Calculated properties

Crystal; Space group; Method; Remark; Heat of formation [eV/atom]
tetragonal Mn2 P2 Ta1; I4/mmm; BLYP; -; -0.26
tetragonal Al1 Ga1 Mg6; P4/mmm; HSE06; -; -0.04
NbVSe4; Pm; LDA; doubtful: it includes the strain energy of another functional's geometry; -0.77
monoclinic Ag8 Bi2 Sb1; C2/m; vdW-DF-C09; doubtful: it includes the strain energy of another functional's geometry; 0.19